Simulation summary

crystal & symmetry & theory & result \\
\hline
Sr-Rh-In-Sn compound Sr2Rh4InSn3 & P-4m2, no. 115 & r²SCAN & density of states at the Fermi energy including spin-orbit interaction 0.50 per eV per atom \\
La-Cu-Al compound La2Cu5Al12 & R-3m, no. 166 & r²SCAN & ε2^inter(3 eV) 14; ε2^inter(5 eV) 6.9 \\